Calculated properties

DFT-LDA gives GaNiScLu (space group I4/mmm) (remark: doubtful: it includes the strain energy of another functional's geometry) a mixing energy relative to Sc2NiGa and Lu2NiGa in the P4/mmm structure of 12.67 meV atom⁻¹.